Calculated properties

r²SCAN predicts that Mg2AgZn2 (space group C2/c) has a L* (CIELAB colour) of 91, a CIELAB a* (+ red, − green) of 0.00, a CIELAB b* (+ yellow, − blue) of -1 and a C*$_{ab}$ of 1.

r²SCAN gives Ca2YAu3 (space group Cmmm) a L* (CIELAB colour) of 75, a CIELAB a* (+ red, − green) of 21, a CIELAB b* (+ yellow, − blue) of 17 and a C*$_{ab}$ of 27.

r²SCAN gives Al$_5$Ni$_2$La$_4$ (space group P2/m) a L* (CIELAB colour) of 80, a CIELAB a* (+ red, − green) of 0.00, a CIELAB b* (+ yellow, − blue) of 3 and a C*$_{ab}$ of 3.

r²SCAN gives Fe3Ni4 (space group Immm) a L* (CIELAB colour) of 83, a CIELAB a* (+ red, − green) of -1, a CIELAB b* (+ yellow, − blue) of 3 and a C*$_{ab}$ of 3.